Computed values

LaCuGeF in P4/nmm / DFT-r2SCAN / Bader volume averaged over La sites 20.4 Å³ / Bader volume averaged over Cu sites 14.2 Å³ / Bader volume averaged over Ge sites 22.9 Å³ / Bader volume averaged over F sites 13.2 Å³
Sr6AsP2I3 in C2/m / r²SCAN+rVV10 / Bader volume averaged over Sr sites 20.8 Å³ / Bader volume averaged over As sites 46.1 Å³ / Bader volume averaged over P sites 43.5 Å³ / Bader volume averaged over I sites 52.1 Å³
SrPdCu in Imma / DFT-r2SCAN / Bader volume averaged over Sr sites 17.9 Å³ / Bader volume averaged over Pd sites 22.8 Å³ / Bader volume averaged over Cu sites 17.6 Å³
Ca2CoNbO6 in P2_1/c / r²SCAN+U / Bader volume averaged over Ca sites 11.2 Å³ / Bader volume averaged over Co sites 7.1 Å³ / Bader volume averaged over Nb sites 8.7 Å³ / Bader volume averaged over O sites 12.0 Å³
MoMnFe in Imma / DFT-r2SCAN / Bader volume averaged over Mo sites 15.3 Å³ / Bader volume averaged over Mn sites 11.1 Å³ / Bader volume averaged over Fe sites 11.8 Å³
DyHg in Pm-3m / DFT-r2SCAN / Bader volume averaged over Dy sites 18.3 Å³ / Bader volume averaged over Hg sites 31.9 Å³
Ca2MgZn3Si4 in P-4m2 / DFT-r2SCAN / Bader volume averaged over Ca sites 14.2 Å³ / Bader volume averaged over Mg sites 6.0 Å³ / Bader volume averaged over Zn sites 17.0 Å³ / Bader volume averaged over Si sites 25.4 Å³
Sr2TiO(AsO4)2 in Cc / DFT-r2SCAN / Bader volume averaged over Sr sites 16.6 Å³ / Bader volume averaged over Ti sites 7.0 Å³ / Bader volume averaged over As sites 7.5 Å³ / Bader volume averaged over O sites 14.3 Å³
V5MnFe6 in Cmmm / DFT-r2SCAN / Bader volume averaged over V sites 10.6 Å³ / Bader volume averaged over Mn sites 12.3 Å³ / Bader volume averaged over Fe sites 14.2 Å³
Sc4W2Ga3C3 in C2/c / DFT-r2SCAN / Bader volume averaged over Sc sites 10.5 Å³ / Bader volume averaged over W sites 15.9 Å³ / Bader volume averaged over Ga sites 22.7 Å³ / Bader volume averaged over C sites 13.3 Å³
Sr2Pd3GaSi4 in P-4m2 / DFT-r2SCAN / Bader volume averaged over Sr sites 17.3 Å³ / Bader volume averaged over Pd sites 21.6 Å³ / Bader volume averaged over Ga sites 16.9 Å³ / Bader volume averaged over Si sites 17.5 Å³
LaMg2Zn2Sn2 in R-3m / DFT-r2SCAN / Bader volume averaged over La sites 26.2 Å³ / Bader volume averaged over Mg sites 6.9 Å³ / Bader volume averaged over Zn sites 22.1 Å³ / Bader volume averaged over Sn sites 38.0 Å³
Y4Ga2O in I4/mmm / DFT-r2SCAN / Bader volume averaged over Y sites 17.6 Å³ / Bader volume averaged over Ga sites 39.0 Å³ / Bader volume averaged over O sites 12.9 Å³
Sr5InS6 in C2/m / r²SCAN+rVV10 / Bader volume averaged over Sr sites 18.7 Å³ / Bader volume averaged over In sites 21.8 Å³ / Bader volume averaged over S sites 34.0 Å³
ZrNi5P in P4/mmm / DFT-r2SCAN / Bader volume averaged over Zr sites 12.1 Å³ / Bader volume averaged over Ni sites 12.3 Å³ / Bader volume averaged over P sites 13.1 Å³
PaReAl2 in P21/m / DFT-r2SCAN / Bader volume averaged over Pa sites 21.8 Å³ / Bader volume averaged over Re sites 31.3 Å³ / Bader volume averaged over Al sites 10.9 Å³